DFT results

compound; space group; case; theory; work function [eV]
Pt-Cu compound Pt5Cu; C2/m, no. 12; (110) slab, film 8.0 angstroms in thickness; HSEsol; 5.35